Cl-terminated Si(100)-(2×1) (one Cl per dimer atom), etch step (*Si)2SnCl2 → the surface without it + SnCl2(g) (SnCl2 leaving; once the site has reacted with 1 Cl2; Sn in place of the reacting Si atom), 1.18 nm² slab model
functional: HSE06-D3(BJ)//r²SCAN+rVV10
remark: r2SCAN+rVV10 missed its lab check on desorption; includes the strain of a crowded layer
reaction energy (to the separated products): 1.20 eV

loss of one H atom from adsorbed CH₃CNHCH to the Ru(101̄5) surface, leaving CH₃CNHC* and H*
functional: r²SCAN+rVV10//rev-vdW-DF2
remark: not checked against measurements
reaction energy (each species adsorbed separately): -0.76 eV

CCC* → C2* + C* on Rh(111)
functional: r²SCAN+rVV10//rev-vdW-DF2
remark: not checked against measurements; the slab's lower magnetic state isn't used
reaction energy (each species adsorbed separately): -0.38 eV

reaction Ir(CH3C(O)CC(CH3)O)(acac)2* → Ir(acac)2* + CH3C(O)CC(CH3)O* on Ir(111), acac: acetylacetonate
functional: RPBE//rev-vdW-DF2
remark: this method puts whole depositions too far uphill
reaction energy (each species adsorbed separately): -1.00 eV

OH-terminated amorphous Al₂O₃ (7.2 OH nm⁻²), reaction O-H* + MoCl5 → O-MoCl4* + HCl at a full inhibitor layer of butyltrihydroxysilane (bound by Si(nBu)(OH)3 + OH* → SiC4H11O3* + H2O; 3.6 per nm²), less one molecule per cell,, slab cell with a surface area of 1.11 nm²
functional: optB88-vdW//r²SCAN+rVV10
remark: not checked against measurements; a product has no bond to the surface, and might desorb; one patch of a glass that a learned potential made; the reference layer relaxed to a lower form; the separated products may be too high; the slab has a lower form
reaction energy (from the separated reactants to the separated products): -1.33 eV

the reaction CH2CCH* → CH2CC* + H* on Mo(111)
functional: RPBE//rev-vdW-DF2
remark: not checked against measurements
reaction energy (each species adsorbed separately): -0.38 eV

Cu (111), bare, reaction HfCl4 → HfCl3* + Cl* at a full inhibitor layer of pivalic acid (bound by tBuCOOH → C5H9O2* + ½ H2; 3.4 per nm²), slab cell with a surface area of 1.48 nm²
functional: rev-vdW-DF2//r²SCAN+rVV10
remark: not checked against measurements; the inhibitors move aside, over an unknown barrier
reaction energy (from the separated reactants to the adsorbed products): -0.88 eV

OH-terminated amorphous SiO₂ (4.1 OH nm⁻²), reaction [C4H12NSi]* + Ru(chd)(CO)3 → [C4H12NSi]Ru(chd)(CO)2* + CO (Ru(chd)(CO)3 = tricarbonyl(1,3-cyclohexadiene)ruthenium) at a full inhibitor layer of bis(dimethylamino)dimethylsilane (bound by SiMe2(NMe2)2 + H* → SiC4H12N* + C2H7N; 2.1 per nm²), slab cell with a surface area of 1.45 nm²
functional: r²SCAN+rVV10
remark: not checked against measurements; one patch of a glass that a learned potential made; the separated products may be too high; the slab has a lower form
reaction energy (from the separated reactants to the separated products): 0.73 eV

scission of SiHF₂* into SiHF* and F* on Si-terminated MnP-type RhSi(011) (cell axes ordered b < a < c)
functional: r²SCAN+rVV10//rev-vdW-DF2
remark: not checked against measurements
reaction energy (each species adsorbed separately): -0.13 eV

TiN(111), with a full layer of O in the places of the next N, and H on one O in three, reaction O-H* + MoO2Cl2 → O-MoO2Cl* + HCl at a full inhibitor layer of trimethoxy(propyl)silane (bound by Si(nPr)(OMe)3 + H* → SiC5H13O2* + CH4O; 1.8 per nm²), less one molecule per cell,, 1.62 nm² cell
functional: rev-vdW-DF2//r²SCAN+rVV10
remark: not checked against measurements
reaction energy (from the separated reactants to the separated products): -0.21 eV

OH-terminated amorphous HfO₂ (6.7 OH nm⁻²), reaction [C5H7O2]* + HfCp2Cl2 → Cl* + [C5H7O2]Hf(C5H5)2Cl* (HfCp2Cl2 = dichlorobis(cyclopentadienyl)hafnium) at a full inhibitor layer of acetylacetone (enol) (bound by Hacac + OH* → C5H7O2* + H2O; 3.3 per nm²), slab cell with a surface area of 1.19 nm²
functional: optB88-vdW//r²SCAN+rVV10
remark: not checked against measurements; one patch of a glass that a learned potential made
reaction energy (from the separated reactants to the adsorbed products): -0.15 eV

reaction cyclo[CH2CH2CH2CH2CH]* → cyclo[CH2CH2CH2CHCH]* + H* on Al-terminated γ-TiAl(110)
functional: rev-vdW-DF2
remark: not checked against measurements
reaction energy (each species adsorbed separately): -0.14 eV

reaction Si2H6* → 2 SiH3* on Si-terminated C54-TiSi2(111)
functional: optB88-vdW//rev-vdW-DF2
remark: not checked against measurements
reaction energy (each species adsorbed separately): -0.30 eV

cyclo[C(CH₂CH₃)CH₂CH₂CH₂CH]* -> cyclo[C(CH₂CH₃)CH₂CH₂CHCH]* + H* on Si-terminated CoSi₂(111)
functional: r²SCAN+rVV10//rev-vdW-DF2
remark: not checked against measurements
reaction energy (each species adsorbed separately): -0.28 eV

reaction SiH2I* → SiHI* + H* on Si-terminated ZrSi2(021) (axes c < a < b)
functional: rev-vdW-DF2
remark: not checked against measurements
reaction energy (each species adsorbed separately): -0.33 eV

dissociation of adsorbed HCl into adsorbed Cl and H on Al-terminated Al₃Ta(110)
functional: RPBE//rev-vdW-DF2
remark: not checked against measurements
reaction energy (each species adsorbed separately): -1.14 eV